PET-OMat-S (machine-learned potential) predicts that tetragonal GeO$_2$(100) (P4$_3$2$_1$2, #96) (film 10.0 angstroms in thickness) has a surface energy of 0.50 J/m2.
optB86b-vdW gives orthorhombic Ta$_2$HfGe$_2$Si$_4$(001) (C222, #21) (film 20.1 angstroms in thickness) (remark: doubtful: it includes the strain energy of another functional's geometry) a surface energy of 2.74 J/m2.
PET-OMAD-S (machine-learned potential) gives cubic Au(001) (Fm$\bar{3}$m, #225) (film 10.2 angstroms in thickness) a surface energy of 1.21 J/m2. Experiment gives Au (Fm-3m) a mean surface energy of 1.41 J/m² (at melting point, in vacuum, zero creep).
r2SCAN+D3(BJ) gives the (100) surface of Cd3SeS2 (Imm2) (10.4 Å film) (remark: doubtful: it includes the strain energy of another functional's geometry) a surface energy of 0.54 J/m2.
r2SCAN gives tetragonal AuO$_2$(001) (I4$_1$/amd, #141) (film 7.1 angstroms in thickness) (remark: doubtful: it includes the strain energy of another functional's geometry) a surface energy of 1.55 J/m2.
PET-MAD-S 1.6+D3(BJ) (machine-learned potential) gives rhombohedral Rh$_2$O$_3$(0001) (R$\bar{3}$c, #167) (film 6.9 angstroms in thickness) a surface energy of 1.97 J/m2.
r2SCAN gives orthorhombic IrWO$_4$(100) (Cmmm, #65) (film 13.1 angstroms in thickness) (remark: doubtful: it includes the strain energy of another functional's geometry) a surface energy of 1.88 J/m2.
PBEsol predicts that monoclinic Al$_5$P$_2$As$_3$(010) (Cm, #8) (film 4.0 angstroms in thickness) has a surface energy of 0.72 J/m2.